Computed values

PBEsol run on Nb4B2SnGe (P-6m2, No. 187) finished: lowest optical phonon at the zone centre (negative if imaginary) = 90.15 cm⁻¹
MACE-MPA-0 (machine-learned potential) run on RhPtNi2 (I-4m2, No. 119) finished: lowest optical phonon at the zone centre (negative if imaginary) = 141.4 cm⁻¹
PBEsol run on Ag3AuSe2 (R32) finished: lowest optical phonon at the zone centre (negative if imaginary) = 55.73 cm⁻¹
MEAM (force field) run on MnNi5 (P-62m, No. 189) finished: lowest optical phonon at the zone centre (negative if imaginary) = 146.6 cm⁻¹